First-principles data

Compound & Symmetry & System & Functional & Remark & Result \\
\hline
Si(100)-(2×1), with one Br on each dimer atom & - & etch step (*Si)2(*SiBr)SiBr + NH3(g) → (*Si)2(*SiBr)Si(NH2) + HBr(g) (NH3 replacing Br), 1.18 nm² cell & rev-vdW-DF2//r2SCAN+rVV10 & not checked against measurements & adsorption energy E_ads before reaction (negative = exothermic) -0.17 eV; reaction energy ΔE_r (free reactants → free products) 0.42 eV; final-state energy relative to the separated reactants (products still adsorbed) 0.21 eV; desorption energy of the gas-phase product 0.21 eV \\
a regular Si-O bond near the interface of HfO2/SiO2 on Si(110) & - & 1.0 Å into the amorphous SiO2 from interface 1, the upper (110) face of Si against SiO2, total charge 0, reaction: among the atoms of Si-O + HF, a step that breaks O-H and F-H and forms O-H, Si-F, O-Hf and Si-F & r²SCAN & one path at one site in one model; a more direct path may be much lower; not checked against measurements & relative energy of the transition state (zero: separated neutral site and HF gas molecule) 0.78 eV \\
the aqueous cleavage of the Si-H bond of SiH2(NH2)-H (a cluster model of hydrogen-rich nitride or polysilazane) by water & - & 3 further explicit waters, in pure water, associative path & ωB97M-V/C-PCM//B3LYP-D4 & this method missed its lab check; the change with temperature is unreliable; probably overstates the barrier, as another protonated group would leave first & log10(k_Eyring/s⁻¹) per bond at 80 °C in pure water -2.8; log10(k_Eyring/s⁻¹) per bond at 160 °C in pure water -0.8 \\
indium gallium oxide (amorphous, 2 In per 1 Ga) & - & O atom (bonded to 2 In and 1 Ga at 1.86 to 2.17 Å), defect-free, quenched sample 3 & HSE06 on r2SCAN geometries & such values missed their lab check; a learned potential made the glass & NQCC C_Q for ¹⁷O -4.56 MHz \\
bare Rh(111) & - & ordered monolayer of the thiol C11H24OS (R-SH → RS* + ½ H2, R = 11-hydroxyundecyl), 5.36 molecules per nm², 1 per cell & rev-vdW-DF2 & - & number of tail bonds in the gauche conformation 0 per cell; average number of bonds to the surface 3 per molecule; avg. bond length, adsorbate S to substrate Rh 2.44 Å \\
conversion of Al(CH3CH(CH2)CH3)3* and RuCl2(CO)3* into Al(CH3CH(CH2)CH3)3Cl* and RuCl(CO)3* on aluminum/ruthenium-terminated RuAl(110) & - & - & optB88-vdW//rev-vdW-DF2 & the same calculation in rev-vdW-DF2 missed its lab check; close to its periodic image, so may depend on the cell's size; a much lower path may exist; only an estimate, as no saddle converged & energy barrier measured from the isolated adsorbed reactants 3.02 eV \\
the transition state of the gas-phase oxidative addition RhCl(PF3) + H2S → RhH(SH)Cl(PF3) & - & triplet path & ωB97X-D3(BJ) & - & d(S–H) of the breaking bond 1.82 Å; Mayer bond order (MBO) of the S–H bond being broken 0.33; Rh···S separation in the nascent bond 2.32 Å; Mayer bond order (MBO) of the Rh–S bond being formed 0.83; Rh···H separation in the nascent bond 1.62 Å; Mayer bond order (MBO) of the Rh–H bond being formed 0.60 \\
hafnium zirconate & Pc, #7 & Sc_Hf–Sr_Hf center, polar orthorhombic phase, Hf and Zr in alternate (001) planes, charge -1, atom: Sr with 8 O at 2.34 to 2.92 Å, part of the defect & r²SCAN & - & ground-state Bader charge of Sr 1.61 e \\
a-InGaZnO4 & - & Ga atom (bonded to 4 O; 3.64 Å from the defect) at interstitial H (charge -1; as a hydroxyl; nearest metals Ga at 2.6 Å, Ga at 2.7 Å, In at 2.9 Å, Ga at 3.0 Å and Ga at 3.4 Å) & HSE06 on r2SCAN geometries & such values missed their lab check; a learned potential made the glass; metals trap two of the electrons, and in HSE06 such forms are almost never as stable as charge +1; includes a lasting rearrangement of the glass & C_Q (e²qQ/h) of ⁷¹Ga 18.5 MHz \\
bilayer of H-WSTe (S-W-Te from the bottom) sliding from AbA BcB to AbA CaC stacking & - & sites lettered from the bottom, anions in capitals & r2SCAN+rVV10 & not checked against measurements; rough, as the gap is nearly or fully closed & peak interlayer shear stress (out of AbA BcB stacking) 545 MPa \\
pristine MgO(100) & - & etch step CCl4(g) → CCl3 (on 2 Mg) + Cl (on 2 Mg), where the CCl3 is held only through its Cl, with no bond from its C to the surface (CCl4 breaking its C-Cl bond), 1.41 nm² cell & HSE06-D3(BJ)//r2SCAN+rVV10 & not checked against measurements; the saddle may be that of another motion & energy barrier from the adsorbed reactants to the transition state 1.57 eV; TS energy relative to isolated reactants 0.88 eV; overall E_a (max. rise from any state to a later state) 1.57 eV \\
germanium & Fd-3m, #227 & ordered Be-for-Ge substitution (1 per 16 Ge sites), neutral Ge15Be cell of symmetry R3m, in tension along [111], other stresses relaxed & r²SCAN & - & length of the most stretched Ge–Be bond at 25% tensile strain 4.891 Å \\
amorphous Ga-Zn oxide (Ga:Zn = 1:1) & - & O atom (neighbours Ga at 1.83 Å (which has 5 O), Ga at 1.90 Å (5 O), Zn at 2.18 Å (6 O)), defect-free, quenched sample 4, 1 eV broadening, energy scale calibrated to ZnO's measured peak & LAK with a full core hole on r2SCAN geometries & such values missed their lab check; a learned potential made the glass & O K-edge onset energy (σ = 0.25 Mb) 532.30 eV; spectral centroid E_c of the oxygen K-edge absorption in the range 528 to 548 eV 538.57 eV; E_peak (O K-edge XAS, peak 1 of 2) 534.4 eV; O K-edge NEXAFS peak energy (2nd peak out of 2) 541.2 eV \\
the reactant complex of the gas-phase protolysis Pt(CH3O)(CH3)2Cp + CH3OH → Pt(CH3O)2(CH3)Cp + CH4 & - & singlet & PBE0-D3(BJ)//ωB97X-D3(BJ) & not checked against measurements & ΔH_298 with respect to the isolated reactants -44.3 kJ/mol \\
bixbyite In2O3 & Ia-3 & Ga on In's site next to interstitial F, charge 0, spin 1/2, on the In site with 6 O at a mean 2.18 Å, about C1 symmetry, nucleus: In with 6 O at 2.13 to 2.24 Å, 4.47 Å from the atom with the most spin & HSE06 & the isotropic part lacks core polarization & A_iso(¹¹⁵In) -25.3 MHz; axial hyperfine parameter b for indium-115 (with A∥ = a + 2b) 2.39 MHz \\
amorphous In-Ga-Zn-O (In:Ga:Zn = 2:1:1) & - & O atom (bonded to 1 In and 2 Ga at 1.82 to 2.11 Å), defect-free, quenched sample 8 & HSE06 on r2SCAN geometries & such values missed their lab check; a learned potential made the glass & NQCC C_Q for ¹⁷O 6.31 MHz \\